monoclinic HfO2 (P21/c), Sn on Hf's site next to a vacancy of O, charge -1, spin 1/2, on the O site with 3 Hf at a mean 2.08 Å, about C1 symmetry, nucleus: O with 2 Hf at 2.00 to 2.09 Å and 1 Sn at 2.12 Å, 2.12 Å from the atom with the most spin / r2SCAN on HSE06 geometries (remark: in a test radical the isotropic part was over 25% off the all-electron value) / isotropic ¹⁷O hyperfine constant A_iso: -36.6 MHz / oxygen-17 anisotropic hyperfine constant b, defined by A∥ = a + 2b: -5.11 MHz
InGaZnO4 (amorphous, quench rate = 3 K/ps), O atom (bonded to 2 In and 2 Zn at 2.00 to 2.25 Å), defect-free, quenched sample 5 / r2SCAN with semicore states (remark: such values missed their lab check; a learned potential made the glass) / ¹⁷O quadrupole coupling constant (C_Q): 2.53 MHz
gaseous Mo(O)Me⁻, triplet, anion of: methyloxomolybdenum / PBE0-D3(BJ)//ωB97X-D3(BJ) (remark: a ground state's spin is unsure) / ΔE_el(triplet → quintet): -0.11 eV
gaseous V(NEtMe)2, name: bis(ethylmethylamido)vanadium / ωB97M-V//ωB97X-D3(BJ) / energy change of the cation on relaxation from the neutral geometry: -0.78 eV
gas-phase dissociation MgEt(NH2)⁺ → MgEt⁺ + NH2 / ωB97M-V//ωB97X-D3(BJ) (remark: not checked against measurements) / dissociation energy D_0: 1.90 eV
gaseous RhCp(NMe3), name: (cyclopentadienyl)(trimethylamine)rhodium / r2SCAN-D4//ωB97X-D3(BJ) (remark: not checked against measurements) / first vertical ionization energy: 5.75 eV / ionization energy (adiabatic): 5.45 eV
Pb single atom on freestanding 1H-MoS2 (monolayer) with a 21.8° tilt grain boundary of 5-7 dislocation cores and S-S bonds, where it lands, in a periodic sheet of 120 atoms / r2SCAN+rVV10 (remark: the cell has a second, opposite boundary; the spin state depends on the k-mesh) / E_HOMO − E_vac (atom side): -5.09 eV / LUMO energy referenced to vacuum at the atom-bearing face: -5.02 eV
SiBr2N(CH3)2_ads → SiBrN(CH3)2_ads + Br_ads on silicon-terminated TaSi2(10-12) / RPBE//rev-vdW-DF2 / activation energy from the adsorbed reactant: 0.33 eV
one Zn atom on free-standing monolayer 1H-TaS2 with one S vacancy in the upper face, where it lands from below / rev-vdW-DF2 (remark: the same calculation in r2SCAN+rVV10 missed its lab check) / z (mid-plane of the sheet = 0): -3.61 Å
amorphous In-Ga-Zn oxide (In:Ga:Zn = 3:2:1), O atom (bonded to 1 In and 2 Ga; 2.70 Å from the defect) at an O vacancy (charge 0; the missing O was bonded to 2 In and 2 Ga; nearest metals In at 1.9 Å, Ga at 2.2 Å, In at 2.3 Å, Ga at 2.4 Å and In at 2.9 Å) / DFT-r2SCAN (remark: such values missed their lab check; a learned potential made the glass; the sign means little, as η is near 1) / ¹⁷O quadrupole coupling constant (C_Q): 4.83 MHz / quadrupolar asymmetry parameter η_Q: 0.99
the reaction CHNH* → HCN* + H* on Si/Ti-terminated Ti5Si3(0001) / harmonic transition-state theory on rev-vdW-DF2 (remark: this method missed its lab check on barriers; the program warned about an electronic state) / lg(k_fwd/s⁻¹) at 200 °C: 6.8 / lg(k_fwd/s⁻¹) at 300 °C: 7.9 / lg(k_fwd/s⁻¹) at 400 °C: 8.7 / log10 of the site-normalized backward rate constant in s⁻¹ at unit coverages, 300 °C: -8.0
hydroxylated (-111) surface of monoclinic ZrO2, with 4.5 bridging OH groups per nm², reaction O-H* + Ru(EtCp)2 → O-Ru(EtCp)* + EtCpH (Ru(EtCp)2 = bis(ethylcyclopentadienyl)ruthenium) at a full inhibitor layer of trimethoxy(propyl)silane (bound by Si(nPr)(OMe)3 + H* → SiC5H13O2* + CH4O; 2.3 per nm²), less one molecule per cell,, 1.33 nm² cell / r2SCAN+rVV10 / r‡(H–C) for the reacting atoms: 1.33 Å / shorter reacting Ru–O bond distance at the saddle point: 2.11 Å / longer reacting Ru-O distance at the transition state: 2.19 Å / r‡(O–H) for the reacting atoms: 1.30 Å / shortest reacting Ru–C bond distance in the transition-state structure, of 5: 2.53 Å / reacting Ru-C distance at the transition state, longest of 5: 3.59 Å
additional O atom in a-Ru37Ta37N26, in one cell, at the most stable site, with nearby atoms Ru 2.04, Ta 2.05, Ta 2.11, Ta 2.12 Å away / DFT-r2SCAN (remark: a learned potential made the glass) / vibrational frequency ν_min of O (lowest of 3 modes, fixed host): 460 cm⁻¹ / frequency of the second-lowest of the three oxygen vibrational modes with the host held fixed: 505 cm⁻¹ / vibrational frequency ν_max of O (highest of 3 modes, fixed host): 541 cm⁻¹
aqueous cleavage of the Si-Si bond of SiH-Si at a corner of a ten-atom cage cut from silicon and capped with H, as on a (111) face (a cluster model of silicon) by water, 3 further explicit waters, in pure water, associative path / B3LYP-D4/C-PCM (remark: this method missed its lab check) / Gibbs free energy increase at 25 °C between the two points that define the ωB97M-V barrier: 156.3 kJ/mol
reaction Sn(OH)3-OSn(OH)3 + CH3COOH (aq, Sn-O cleavage, SnO2 cluster model), 3 further explicit waters, etchant at 1 mol/L, an alternative to the lowest path found, a path on which the metal first binds the new group / ωB97M-V/SMD//B3LYP-D4 (remark: this method missed its lab check; the metal has fewer neighbors than in many solids, so may react far more easily than its film; the metal may hold too few waters; ωB97M-V's barriers on metals are below measured ones; forms with a further bridge, which can be much lower, were left out) / effective activation Gibbs energy at 25 °C (maximum rise above the lowest preceding minimum, reactants included): 52.3 kJ/mol
InAs (space group F-43m) doped with 5.6×10²⁰ cm⁻³ Te occupying 3.12% of the As sublattice, periodic array of neutral dopants, at the undoped r2SCAN+rVV10 lattice, no spin-orbit coupling / TASK on r2SCAN geometries (remark: not checked against measurements; the sampled k-points may miss some valleys) / E_F relative to the CB edge: 1.239 eV
gas-phase dissociative ionization e⁻ + SnCl2(py) → SnCl2⁺ + pyridine + 2 e⁻, py: pyridine / r2SCAN-D4//ωB97X-D3(BJ) (remark: not checked against measurements) / reaction threshold energy from thermochemistry at 0 K: 10.86 eV
O vacancy with two H inside, in amorphous InGaO (cation ratio In:Ga = 1:5), mean over sites / DFT-HSE06 (remark: a learned potential made the glass; not checked against measurements) / energy of reaction per H for incorporation of H from H2 gas into the vacancy, q = 0 before and 0 after filling, E_F at CBM (negative = exothermic): 0.06 eV / energy of reaction per H for incorporation of H from H2 gas into the vacancy, q = +2 before and 0 after filling, E_F at CBM (negative = exothermic): -0.28 eV
surface reaction CH3NHCH2CH2_ads → CH3NHCH2CH_ads + H_ads on single-crystal Ni(111) / rev-vdW-DF2 (remark: not checked against measurements) / energy change of the surface reaction, each species adsorbed on its own: -0.17 eV
oxygen vacancy near the a-ZrO2/a-Al2O3 interface, 1.7 Å into the amorphous ZrO2 from interface 2, at a site bonded to 1 Al + 2 Zr / DFT-HSE06 (remark: one site in one model; the glass itself may hold the carrier; includes a wider rearrangement of the stack; the carrier is trapped on other atoms nearby; not converged with the cell's size; this method missed its lab check) / defect level (+1/0) above E_V of a-ZrO2: 4.89 eV / E_C − E_t (+1/0, a-ZrO2): 0.18 eV / defect level (+1/0) above E_V of a-Al2O3: 4.50 eV / E_C − E_t (+1/0, a-Al2O3): 0.94 eV
Sb replacing Cu at the Σ5 [001](310) symmetrical tilt boundary of fcc Cu, one Sb atom per 0.20 nm² of boundary, pulled along its normal at 0 K with the lateral lattice held, 40-site bicrystal 3.6 Å across at its narrowest with boundaries 12 Å apart, strain counted from the clean bicrystal's length, tension positive / DFT-PBEsol / axial stress at an applied strain of 0%: -5.9 GPa / axial stress at an applied strain of 3%: -0.1 GPa / axial stress at an applied strain of 6%: 5.0 GPa / axial stress at an applied strain of 9%: 9.1 GPa / axial stress at an applied strain of 12%: 12.3 GPa / axial stress at an applied strain of 15%: 14.5 GPa
electron-induced dipolar dissociation of gaseous WO(NH2) into WO⁺ and NH2⁻ / CCSD(T)//ωB97X-D3(BJ) (remark: not checked against measurements) / reaction threshold energy from thermochemistry at 0 K: 11.00 eV
MnP-type NiSi (Pnma), vacancy-mediated Ge diffusion on the Ni sublattice, path: the lowest for long-range travel along one line / DFT-PBEsol (remark: a rival form or path lies close; not checked against measurements) / E_m(ΔV/V_0 = -1.5%, hydrostatic strain): 2.452 eV / E_m(ΔV/V_0 = +1.5%, hydrostatic strain): 2.195 eV / E_m at -2% biaxial (001) in-plane strain: 2.386 eV / E_m at +2% biaxial (001) in-plane strain: 2.125 eV / activation energy for migration with uniaxial stress along [100] giving -1% strain: 2.362 eV / activation energy for migration with uniaxial stress along [100] giving +1% strain: 2.284 eV
zircon (ZrSiO4), As_Si center, with the pure elements as reservoirs / r2SCAN with HSE06 band edges (remark: not checked against measurements) / midgap formation energy: 5.77 eV / q minimizing the formation energy E_f(q) at E_F = E_g/2 above the VBM: 1 e
β-ZrF4(-111), reaction Zr* + F* + H(Me2amd)(g) → Zr(Me2amd)* + HF(g) (Me2amd = N,N'-dimethylacetamidinate) at a top Zr atom (originally bonded to 6 F), 1.80 nm² cell / RPBE//r2SCAN+rVV10 (remark: not checked against measurements) / ligand-uptake reaction energy: 0.62 eV
diamond cubic Si (Fd-3m), Fe on Si's site, charge -1, spin 5/2, about Td symmetry, nucleus: Si with 3 Si at 2.34 Å and 1 Fe at 2.39 Å, 2.39 Å from the atom with the most spin, mean of 4 alike / PBEsol on HSE06 geometries (remark: not a gapped ground state in this method; the isotropic part lacks core polarization) / isotropic hyperfine constant a(²⁹Si): -4.82 MHz / axial component b of the ²⁹Si hyperfine tensor (A∥ = a + 2b): -3.05 MHz
OH-terminated amorphous SiO2 (4.1 OH nm⁻²), band of the symmetric Si-Cl stretch of Cl bonded to Si (mixed with the motion of the slab's own bonds; skeletal bend at Si bonded to three Cl and O; one mode per cell) at the reacting site after the step O-H* + SiCl4 → O-SiCl3* + HCl, 1.5 nm² cell / r2SCAN+rVV10 (remark: not checked against measurements; one small patch, and a learned potential made the glass; the product may have lower forms; less sure, as it couples to atoms that were held) / IR intensity per cell with the field normal to the surface: 14 km/mol
monoclinic Ga2O3, In_Ga–H_i pair, charge +1, at a 6-fold site of Ga, C1 symmetry / RPBE at r2SCAN's lattice / H–O bond length at the defect (80-site supercell, single k-point): 1.014 Å / H···O distance from the defect's H to the nearest acceptor it faces (80-site supercell, single k-point): 1.63 Å
bare Ir(111), N atom (bonded to 2 H and N, and to Ir of the surface; one of 2 alike) of intact adsorbed N2H4, coverage 0.98 per nm² / r2SCAN ΔSCF on r2SCAN+rVV10 geometries / binding energy of the N 1s photoemission line (zero at the Fermi level, calibrated using one measured line): 401.30 eV
solid Al2(C3H7S)6 (C3H7S has SMILES CC(C)[S-]), molecular crystal, space group P-1, 1 formula unit per primitive cell, an ordered model of a disordered crystal / rev-vdW-DF2 / density ρ: 1.207 g/cc
Ti(CH3)Cl2 on the γ-TiAl(110) surface terminated by Al / r2SCAN+rVV10//rev-vdW-DF2 (remark: the same calculation in rev-vdW-DF2 missed its lab check; the energy of spin polarization is rev-vdW-DF2's; the slab's lower magnetic state isn't used) / formation energy relative to Ti(s), CH4(g), HCl(g) and H2(g): -3.74 eV
gaseous AlF2, name: aluminium difluoride / ωB97X-D3(BJ) / harmonic vibrational frequency of mode 1 of 3 (ascending order): 236 cm⁻¹ / harmonic vibrational frequency of mode 2 of 3 (ascending order): 753 cm⁻¹ / harmonic vibrational frequency of mode 3 of 3 (ascending order): 896 cm⁻¹